Relaxed structures from a DFT study of these cases:
- interstitial Ar in AuAl2 (Fm-3m)
- a neutral Al vacancy in AuAl2 (Fm-3m)
- Ar trapped at a vacancy of Al in AuAl2 (Fm-3m)
- a neutral Au vacancy in AuAl2 (Fm-3m)
- Ar trapped at a vacancy of Au in AuAl2 (Fm-3m)
- Ar migration by the interstitial mechanism in AuAl2 (Fm-3m); on the way Ar takes a site of Al and pushes that atom out

They can include metastable forms, forms that only their symmetry keeps from distorting, and reference structures, such as a clean host or a free molecule. Many lattices were held, and may come from another functional. Learned potentials proposed many of the starting structures, and made any amorphous part.

A supercell (64 Al, 1 Ar and 32 Au atoms), relaxed in r2SCAN:
97
Lattice="0 -12.0103 0 -12.0103 0 0 0 0 -12.0103" pbc="T T T"
Al -10.608 -10.608 -10.61
Al -7.409 -10.608 -10.609
Al -10.609 -7.408 -10.611
Al -7.408 -7.409 -10.611
Al -4.487 -10.527 -10.529
Al -1.521 -10.527 -10.529
Al -4.487 -7.489 -10.53
Al -1.521 -7.488 -10.53
Al -10.529 -4.486 -10.53
Al -7.489 -4.486 -10.53
Al -4.496 -4.496 -10.512
Al -1.511 -4.496 -10.512
Al -10.528 -1.52 -10.529
Al -7.49 -1.52 -10.529
Al -4.497 -1.51 -10.512
Al -1.51 -1.51 -10.512
Ar -9.011 -9.005 -9.019
Au -5.943 -9.008 -9.012
Au -0.066 -9.008 -9.011
Au -3.003 -5.997 -9.009
Au -9.009 -5.941 -9.012
Au -5.997 -3.003 -9.009
Au -0.01 -3.003 -9.009
Au -9.009 -0.063 -9.011
Au -3.003 -0.009 -9.009
Al -4.488 -10.527 -7.492
Al -1.52 -10.527 -7.491
Al -4.487 -7.49 -7.492
Al -1.52 -7.489 -7.491
Al -10.528 -4.487 -7.491
Al -7.49 -4.487 -7.491
Al -4.497 -4.496 -7.507
Al -1.511 -4.496 -7.507
Al -10.527 -1.52 -7.491
Al -7.49 -1.519 -7.492
Al -4.497 -1.509 -7.507
Al -1.51 -1.51 -7.507
Al -10.606 -10.606 -7.412
Al -7.411 -10.605 -7.413
Al -10.608 -7.41 -7.411
Al -7.41 -7.41 -7.413
Au -3.003 -9.009 -5.999
Au -5.963 -5.963 -5.964
Au -0.044 -5.962 -5.963
Au -9.009 -3.004 -5.999
Au -3.004 -3.002 -6.007
Au -5.964 -0.043 -5.965
Au -0.044 -0.044 -5.965
Au -9.009 -9.008 -5.947
Al -10.527 -10.527 -4.489
Al -7.491 -10.526 -4.489
Al -4.497 -10.511 -4.498
Al -1.51 -10.511 -4.498
Al -10.528 -7.49 -4.489
Al -7.49 -7.49 -4.489
Al -4.497 -7.506 -4.498
Al -1.511 -7.506 -4.498
Al -10.511 -4.496 -4.498
Al -7.506 -4.497 -4.498
Al -4.486 -4.485 -4.487
Al -1.522 -4.484 -4.487
Al -10.511 -1.509 -4.499
Al -7.506 -1.51 -4.499
Al -4.487 -1.52 -4.488
Al -1.522 -1.52 -4.488
Au -5.998 -9.009 -3.004
Au -0.01 -9.009 -3.005
Au -9.009 -5.997 -3.004
Au -3.003 -6.005 -3.005
Au -6.006 -3.003 -3.005
Au -0.001 -3.002 -3.005
Au -9.009 -0.009 -3.005
Au -3.004 0 -3.005
Al -10.529 -10.528 -1.522
Al -7.489 -10.528 -1.522
Al -4.497 -10.511 -1.512
Al -1.511 -10.511 -1.512
Al -10.529 -7.489 -1.522
Al -7.489 -7.489 -1.522
Al -4.496 -7.506 -1.512
Al -1.511 -7.506 -1.513
Al -10.512 -4.495 -1.512
Al -7.506 -4.496 -1.512
Al -4.485 -4.484 -1.524
Al -1.522 -4.484 -1.525
Al -10.511 -1.51 -1.512
Al -7.506 -1.51 -1.512
Al -4.485 -1.522 -1.524
Al -1.522 -1.521 -1.524
Au -9.009 -9.008 -0.069
Au -3.003 -9.009 -0.011
Au -5.961 -5.961 -0.047
Au -0.046 -5.961 -0.048
Au -9.009 -3.003 -0.011
Au -3.003 -3.003 -0.002
Au -5.962 -0.045 -0.046
Au -0.045 -0.045 -0.046

A supercell (64 Al, 1 Ar and 32 Au atoms), relaxed in r2SCAN:
97
Lattice="0 -12.0103 0 -12.0103 0 0 0 0 -12.0103" pbc="T T T"
Au -3.004 -9.008 -12.002
Au -6.006 -0.001 -12.001
Al -7.519 -7.501 -10.658
Al -4.461 -10.554 -10.554
Al -10.643 -4.37 -10.641
Al -10.531 -10.522 -10.531
Al -7.507 -10.501 -10.504
Al -1.499 -10.523 -10.531
Al -10.549 -7.544 -10.548
Al -4.514 -7.507 -10.502
Al -1.504 -7.506 -10.525
Al -7.478 -4.467 -10.547
Al -4.494 -4.485 -10.53
Al -1.516 -4.489 -10.526
Al -10.527 -1.488 -10.527
Al -7.51 -1.501 -10.526
Al -4.492 -1.507 -10.53
Al -1.492 -1.513 -10.534
Au -9.223 -5.799 -9.241
Au -5.913 -9.102 -9.025
Au -0.031 -9.035 -9.025
Au -2.982 -5.974 -9.039
Au -5.981 -2.974 -9.025
Au -0.018 -2.986 -9.007
Au -9.042 -0.023 -9.04
Au -2.97 -0.035 -9.033
Al -7.566 -10.619 -7.558
Al -4.399 -10.613 -7.556
Ar -7.743 -7.221 -7.62
Al -10.514 -10.51 -7.507
Al -1.485 -10.53 -7.5
Al -10.695 -7.508 -7.523
Al -4.387 -7.453 -7.55
Al -1.529 -7.513 -7.506
Al -10.546 -4.47 -7.493
Al -4.502 -4.497 -7.507
Al -1.503 -4.484 -7.507
Al -7.512 -4.302 -7.523
Al -10.53 -1.501 -7.508
Al -7.502 -1.468 -7.505
Al -4.487 -1.518 -7.499
Al -1.498 -1.505 -7.497
Au -5.982 -12.005 -5.985
Al -6.008 -9.015 -6.03
Au -3.001 -9.035 -5.984
Au -0.021 -5.994 -5.989
Au -9.023 -2.981 -5.987
Au -3 -3.002 -6.004
Au 0.001 -0.003 -6.004
Au -9.05 -9.133 -5.883
Au -5.867 -5.954 -5.869
Al -1.494 -10.527 -4.488
Al -10.51 -7.509 -4.506
Al -1.483 -7.513 -4.49
Al -10.527 -4.488 -4.496
Al -7.505 -4.5 -4.502
Al -1.493 -4.49 -4.498
Al -10.527 -1.511 -4.497
Al -7.501 -1.519 -4.49
Al -4.489 -1.506 -4.489
Al -1.495 -1.508 -4.499
Al -10.576 -10.57 -4.443
Al -7.536 -10.609 -4.394
Al -4.422 -10.591 -4.414
Al -7.535 -7.477 -4.362
Al -4.404 -7.486 -4.394
Al -4.437 -4.43 -4.436
Au -5.977 -9.039 -2.975
Au -0.002 -9.008 -3.002
Au -9.035 -5.979 -2.983
Au -2.972 -5.987 -2.974
Au -6.006 -3 -3.001
Au -0.006 -3 -3.003
Au -9.029 -0.033 -2.974
Au -2.971 -0.033 -2.968
Al -10.528 -10.519 -1.497
Al -7.505 -10.531 -1.476
Al -4.484 -10.53 -1.478
Al -1.497 -10.511 -1.494
Al -10.527 -7.51 -1.504
Al -7.503 -7.513 -1.509
Al -4.486 -7.51 -1.476
Al -1.499 -7.517 -1.495
Al -10.523 -4.492 -1.518
Al -7.504 -4.486 -1.504
Al -4.498 -4.489 -1.495
Al -1.491 -4.488 -1.494
Al -10.529 -1.514 -1.495
Al -7.498 -1.504 -1.495
Al -4.503 -1.507 -1.494
Al -1.489 -1.517 -1.493
Au -9.022 -9.031 -0.024
Au -5.987 -5.993 -0.022
Au -0.013 -6.01 -0.015
Au -9.005 -2.99 -0.016
Au -3.001 -2.999 -0.01
Au -0.008 -0.004 -0.011

A supercell (64 Al, 1 Ar and 32 Au atoms), relaxed in r2SCAN:
97
Lattice="0 -12.0103 0 -12.0103 0 0 0 0 -12.0103" pbc="T T T"
Ar -10.668 -10.671 -10.846
Al -7.37 -10.538 -10.561
Al -10.538 -7.37 -10.562
Al -4.515 -10.503 -10.514
Al -1.66 -10.52 -10.522
Al -4.477 -7.487 -10.515
Al -1.493 -7.51 -10.519
Al -7.397 -7.397 -10.534
Al -10.504 -4.515 -10.514
Al -7.487 -4.476 -10.515
Al -4.497 -4.496 -10.509
Al -1.513 -4.503 -10.519
Al -10.521 -1.66 -10.522
Al -7.51 -1.493 -10.519
Al -4.503 -1.513 -10.52
Al -1.537 -1.537 -10.481
Al -9.023 -9.022 -9.011
Au -5.983 -8.979 -8.989
Au -8.98 -5.983 -8.989
Au -2.994 -6.001 -9.019
Au -6.002 -2.993 -9.019
Au -0.012 -3.027 -8.993
Au -3.027 -0.012 -8.994
Au -0.022 -8.901 -8.916
Au -8.902 -0.022 -8.915
Al -4.478 -10.502 -7.496
Al -1.497 -10.505 -7.524
Al -4.482 -7.484 -7.498
Al -1.55 -7.453 -7.468
Al -10.502 -4.478 -7.495
Al -7.485 -4.482 -7.498
Al -4.495 -4.494 -7.516
Al -1.517 -4.497 -7.505
Al -10.506 -1.497 -7.524
Al -7.453 -1.55 -7.468
Al -4.497 -1.517 -7.505
Al -1.52 -1.52 -7.505
Al -10.566 -10.565 -7.417
Al -7.395 -10.547 -7.418
Al -10.547 -7.395 -7.419
Al -7.418 -7.417 -7.44
Au -8.984 -8.983 -6.027
Au -2.991 -9.004 -6.014
Au -5.969 -5.968 -5.985
Au -0.02 -5.97 -5.982
Au -9.004 -2.991 -6.014
Au -3.008 -3.008 -6.012
Au -5.97 -0.019 -5.982
Au -0.03 -0.03 -5.996
Al -10.502 -10.502 -4.555
Al -7.487 -10.498 -4.5
Al -4.494 -10.496 -4.513
Al -1.515 -10.508 -4.516
Al -10.498 -7.487 -4.5
Al -7.489 -7.489 -4.513
Al -4.493 -7.499 -4.51
Al -1.517 -7.492 -4.508
Al -10.496 -4.494 -4.513
Al -7.499 -4.492 -4.51
Al -4.49 -4.49 -4.5
Al -1.52 -4.493 -4.503
Al -10.509 -1.515 -4.516
Al -7.492 -1.516 -4.508
Al -4.493 -1.52 -4.503
Al -1.516 -1.515 -4.529
Au -3.017 -12.005 -3.029
Au -5.998 -9.003 -3.018
Au -0.012 -8.982 -3.04
Au -9.004 -5.998 -3.018
Au -3.007 -6 -3.017
Au -12.005 -3.017 -3.03
Au -6 -3.007 -3.017
Au -8.982 -0.012 -3.04
Al -10.521 -10.52 -1.726
Al -7.431 -7.431 -1.593
Al -1.633 -1.633 -1.648
Al -7.501 -10.503 -1.52
Al -4.502 -10.504 -1.532
Al -1.536 -10.485 -1.549
Al -10.504 -7.501 -1.52
Al -4.492 -7.497 -1.527
Al -1.517 -7.494 -1.53
Al -10.504 -4.502 -1.532
Al -7.498 -4.491 -1.526
Al -4.492 -4.492 -1.527
Al -1.513 -4.516 -1.526
Al -10.485 -1.535 -1.549
Al -7.494 -1.517 -1.53
Al -4.516 -1.513 -1.526
Au -0.226 -0.225 -0.217
Au -8.858 -8.857 -0.067
Au -3.019 -8.988 -0.023
Au -5.973 -5.973 -0.028
Au -0.024 -5.981 -0.041
Au -8.988 -3.018 -0.023
Au -3.013 -3.013 -0.006
Au -5.982 -0.024 -0.041

A supercell (63 Al, 1 Ar and 32 Au atoms), relaxed in r2SCAN:
96
Lattice="0 -12.0103 0 -12.0103 0 0 0 0 -12.0103" pbc="T T T"
Au -6.023 -11.99 -11.99
Au -3.022 -8.99 -11.99
Au -11.988 -6.025 -11.989
Au -8.988 -3.023 -11.989
Au -11.886 -11.888 -11.886
Au -3.127 -3.129 -11.884
Al -7.501 -10.499 -10.498
Al -4.524 -10.488 -10.486
Al -1.52 -10.495 -10.493
Al -10.498 -7.503 -10.497
Al -7.505 -7.507 -10.501
Al -4.513 -7.512 -10.499
Al -1.501 -7.507 -10.491
Al -10.485 -4.527 -10.486
Al -7.51 -4.514 -10.497
Al -1.479 -4.521 -10.492
Al -10.492 -1.522 -10.493
Al -7.505 -1.501 -10.491
Al -4.518 -1.481 -10.493
Al -10.433 -10.433 -10.432
Al -4.582 -4.582 -10.43
Al -1.5 -1.502 -10.377
Au -3.021 -11.991 -8.989
Au -6.012 -9 -8.999
Au -0.002 -9.004 -9.003
Au -8.998 -6.014 -8.998
Au -3 -6.009 -9.003
Au -11.989 -3.024 -8.989
Au -6.008 -3 -9.003
Au -9.003 -0.001 -9.004
Al -10.497 -10.498 -7.502
Al -7.505 -10.503 -7.506
Al -4.513 -10.5 -7.511
Al -1.501 -10.492 -7.505
Al -10.501 -7.507 -7.506
Al -7.505 -7.507 -7.505
Al -4.51 -7.507 -7.506
Al -1.501 -7.507 -7.506
Al -10.498 -4.515 -7.51
Al -7.505 -4.511 -7.506
Al -4.513 -4.514 -7.501
Al -1.5 -4.523 -7.506
Al -10.49 -1.502 -7.507
Al -7.506 -1.501 -7.506
Al -4.52 -1.501 -7.505
Al -1.499 -1.502 -7.508
Au -11.987 -11.991 -6.024
Au -8.998 -9 -6.013
Au -3.001 -9.004 -6.008
Au -6.012 -6.014 -6.013
Au -0.002 -6.011 -6.009
Au -9.003 -3.002 -6.009
Au -3.021 -3.024 -6.023
Au -6.009 -0.003 -6.009
Al -4.584 -10.43 -4.582
Al -10.43 -4.583 -4.582
Al -1.499 -1.502 -4.643
Al -10.485 -10.488 -4.526
Al -7.51 -10.499 -4.513
Al -1.478 -10.492 -4.521
Al -10.498 -7.512 -4.514
Al -7.505 -7.507 -4.51
Al -4.513 -7.502 -4.513
Al -1.5 -7.508 -4.521
Al -7.501 -4.514 -4.514
Al -4.524 -4.526 -4.525
Al -1.519 -4.52 -4.519
Al -10.491 -1.481 -4.519
Al -7.506 -1.502 -4.521
Al -4.519 -1.522 -4.52
Au -3.129 -11.882 -3.132
Au -11.881 -3.13 -3.127
Au -8.989 -11.99 -3.022
Au -11.988 -8.99 -3.022
Au -6.009 -9.003 -2.998
Au -9.003 -6.01 -3.001
Au -3.021 -6.024 -3.022
Au -6.023 -3.024 -3.023
Al -10.492 -10.494 -1.52
Al -7.506 -10.491 -1.5
Al -4.518 -10.493 -1.481
Al -1.5 -10.375 -1.5
Al -10.49 -7.507 -1.501
Al -7.506 -7.507 -1.5
Al -4.52 -7.506 -1.5
Al -1.5 -7.507 -1.501
Al -1.499 -4.64 -1.5
Al -10.491 -4.521 -1.479
Al -7.505 -4.522 -1.501
Al -4.519 -4.52 -1.521
Al -10.375 -1.502 -1.5
Al -7.506 -1.502 -1.501
Al -4.64 -1.501 -1.501
Ar -1.506 -1.502 -1.515
Au -9.003 -9.004 0
Au -6.009 -6.009 -0.001

A supercell (64 Al, 1 Ar and 31 Au atoms), relaxed in r2SCAN:
96
Lattice="0 -12.0103 0 -12.0103 0 0 0 0 -12.0103" pbc="T T T"
Au -9.044 -9.039 -11.973
Au -2.966 -9.042 -11.972
Au -0.001 -6.001 -11.958
Au -9.049 -2.959 -11.97
Au -2.968 -2.964 -11.973
Au -6.006 0.001 -11.959
Al -7.503 -10.496 -10.477
Al -4.509 -10.498 -10.476
Al -10.5 -7.498 -10.477
Al -7.509 -7.505 -10.518
Al -4.503 -7.506 -10.518
Al -1.512 -7.499 -10.476
Al -10.501 -4.504 -10.475
Al -7.511 -4.497 -10.518
Al -4.503 -4.498 -10.517
Al -1.513 -4.505 -10.476
Al -7.504 -1.508 -10.475
Al -4.509 -1.509 -10.476
Al -10.517 -10.515 -10.411
Al -1.491 -10.519 -10.411
Al -10.534 -1.477 -10.417
Al -1.484 -1.484 -10.42
Au -8.999 -12.008 -8.987
Au -6.006 -8.987 -9.015
Au -0.001 -8.995 -8.988
Au -8.99 -6.002 -9.015
Au -3.022 -6.002 -9.015
Au -6.006 -3.018 -9.015
Au -0.002 -3.012 -8.986
Au -3.012 0 -8.988
Al -10.493 -10.489 -7.505
Al -7.499 -10.489 -7.521
Al -4.513 -10.491 -7.522
Al -1.519 -10.49 -7.506
Al -10.493 -7.494 -7.521
Al -7.493 -7.489 -7.508
Al -4.519 -7.489 -7.508
Al -1.519 -7.495 -7.521
Al -10.493 -4.51 -7.52
Al -7.493 -4.515 -7.507
Al -4.52 -4.516 -7.507
Al -1.521 -4.51 -7.52
Al -10.493 -1.516 -7.509
Al -7.499 -1.516 -7.52
Al -4.513 -1.516 -7.521
Al -1.52 -1.517 -7.508
Au -6.006 -12.007 -6.05
Au -8.995 -8.99 -6.018
Au -3.018 -8.992 -6.02
Au -6.006 -6.003 -5.991
Au -0.001 -6.001 -6.05
Au -8.996 -3.013 -6.019
Au -3.018 -3.013 -6.018
Au -0.001 0.001 -6.04
Al -10.514 -10.509 -4.598
Al -1.498 -10.51 -4.599
Al -10.513 -1.495 -4.595
Al -1.5 -1.496 -4.595
Al -7.474 -10.488 -4.545
Al -4.538 -10.488 -4.546
Al -10.49 -7.467 -4.547
Al -7.505 -7.501 -4.501
Al -4.507 -7.502 -4.502
Al -1.522 -7.468 -4.548
Al -10.493 -4.531 -4.544
Al -7.506 -4.503 -4.503
Al -4.508 -4.503 -4.502
Al -1.52 -4.532 -4.544
Al -7.475 -1.516 -4.545
Al -4.539 -1.517 -4.545
Au -8.956 -12.007 -3.064
Au -3.057 -12.008 -3.064
Au -0.001 -8.947 -3.068
Au -0.002 -3.049 -3.06
Au -6.006 -8.999 -2.995
Au -9.003 -6 -2.995
Au -3.01 -6.002 -2.996
Au -6.008 -3.006 -2.996
Al -10.116 -10.111 -1.905
Al -1.897 -10.111 -1.907
Al -10.134 -1.875 -1.888
Al -1.881 -1.876 -1.888
Al -7.439 -10.523 -1.483
Al -4.574 -10.523 -1.483
Al -7.516 -7.511 -1.488
Al -4.496 -7.512 -1.486
Al -10.527 -7.433 -1.484
Al -1.486 -7.434 -1.484
Al -10.526 -4.566 -1.484
Al -1.487 -4.567 -1.484
Al -7.518 -4.489 -1.486
Al -4.497 -4.491 -1.488
Al -7.442 -1.483 -1.485
Al -4.572 -1.484 -1.485
Ar -0.002 -11.967 -0.998
Au -6.007 -6 -0.007

A supercell (64 Al, 1 Ar and 31 Au atoms), relaxed in r2SCAN:
96
Lattice="0 -12.0103 0 -12.0103 0 0 0 0 -12.0103" pbc="T T T"
Al -7.453 -10.506 -10.506
Al -4.557 -10.505 -10.506
Al -10.504 -7.454 -10.506
Al -7.496 -7.498 -10.505
Al -4.514 -7.498 -10.506
Al -1.507 -7.455 -10.506
Al -10.504 -4.56 -10.506
Al -1.507 -4.56 -10.507
Al -7.497 -4.515 -10.505
Al -4.514 -4.516 -10.505
Al -7.452 -1.508 -10.507
Al -4.558 -1.508 -10.507
Al -10.233 -10.234 -10.235
Al -1.776 -10.236 -10.237
Al -10.229 -1.783 -10.231
Al -1.781 -1.782 -10.233
Au -6.005 -9 -9.001
Au 0 -9.003 -9.004
Au -8.998 -6.007 -9.001
Au -3.012 -6.007 -9.001
Au -6.005 -3.014 -9.001
Au -0.001 -3.011 -9.004
Au -9.001 -0.002 -9.004
Au -3.009 -0.002 -9.004
Al -10.504 -10.506 -7.456
Al -7.497 -10.505 -7.5
Al -4.513 -10.505 -7.501
Al -1.507 -10.506 -7.456
Al -10.503 -7.499 -7.5
Al -7.503 -7.505 -7.506
Al -4.507 -7.505 -7.506
Al -1.508 -7.499 -7.5
Al -10.503 -4.515 -7.501
Al -7.502 -4.51 -7.505
Al -4.508 -4.51 -7.506
Al -1.508 -4.515 -7.501
Al -10.504 -1.508 -7.455
Al -7.497 -1.51 -7.5
Al -4.513 -1.509 -7.5
Al -1.507 -1.508 -7.455
Au -8.999 -9 -6.008
Au -3.012 -9.001 -6.008
Au -6.005 -6.008 -6.007
Au 0 -6.006 -6.01
Au -8.998 -3.014 -6.008
Au -3.013 -3.014 -6.008
Au -6.005 -0.002 -6.01
Au 0 -0.002 -6.009
Al -10.505 -10.507 -4.562
Al -1.506 -10.507 -4.562
Al -10.505 -1.508 -4.563
Al -1.506 -1.508 -4.563
Al -7.496 -10.505 -4.517
Al -4.514 -10.505 -4.517
Al -10.504 -7.498 -4.518
Al -7.503 -7.506 -4.51
Al -4.507 -7.506 -4.51
Al -1.507 -7.498 -4.518
Al -10.503 -4.517 -4.518
Al -7.503 -4.51 -4.51
Al -4.507 -4.509 -4.51
Al -1.508 -4.516 -4.518
Al -7.496 -1.509 -4.517
Al -4.515 -1.509 -4.518
Au -6.005 -9.001 -3.014
Au -0.001 -9.001 -3.014
Au -8.999 -6.008 -3.015
Au -3.012 -6.007 -3.014
Au -6.005 -3.014 -3.015
Au 0 -3.014 -3.015
Au -8.999 -0.001 -3.014
Au -3.011 -0.002 -3.014
Al -10.223 -10.224 -1.79
Al -1.787 -10.226 -1.788
Al -10.22 -1.792 -1.793
Al -1.789 -1.791 -1.792
Al -7.451 -10.507 -1.508
Al -4.559 -10.507 -1.508
Al -10.505 -7.453 -1.508
Al -7.496 -7.498 -1.51
Al -4.514 -7.498 -1.51
Al -1.506 -7.453 -1.508
Al -10.505 -4.561 -1.508
Al -1.506 -4.561 -1.508
Al -7.497 -4.516 -1.511
Al -4.514 -4.516 -1.511
Al -7.451 -1.507 -1.508
Al -4.56 -1.507 -1.508
Au -9 -9.001 -0.002
Au -3.011 -9.001 -0.002
Au -6.006 -6.006 -0.002
Au 0 -6.006 -0.001
Au -9 -3.012 -0.003
Au -3.011 -3.013 -0.002
Ar -12.005 -0.016 -0.036
Au -6.005 -0.001 -0.001
